Calculated properties

Within r2SCAN + SOC, free carriers (electrons) in orthorhombic SnCa2 (remark: The undoped crystal's own electrons and holes change the coefficient by 10 μV/K or more up to 10¹⁹ per cm³ at 600 K and up to 10²⁰ at 900 K, and the second set's often at heavier doping and lower temperature too. Those values hang on the gap, and on giving electrons and holes the same relaxation time. r2SCAN usually makes a gap too narrow. HSE06 gives these bands a gap of 0.37 eV) is found to have a thermopower at 300 K for a doping level of 1e+18 cm⁻³ of -406 μV K⁻¹, a thermopower at 300 K for a doping level of 1e+19 cm⁻³ of -229 μV K⁻¹, a thermopower at 300 K for a doping level of 1e+20 cm⁻³ of -120 μV K⁻¹ and a thermopower at 300 K for a doping level of 1e+21 cm⁻³ of -36 μV K⁻¹.